Formula  System  Method  d(Ca–O_sulfuryl) [Å]  Shortest Ca–O(water) distance [Å]  Longest Ca–O(H2O) bond [Å]
aqueous-phase [Ca(HSO4)(H2O)7]+  square antiprismatic, singlet, ligand bound by 1 sulfuryl O, protonated at sulfuryl O; ligand, in any protonation state: sulfate  B3LYP-D4/C-PCM with no outer waters  2.455  2.447  2.585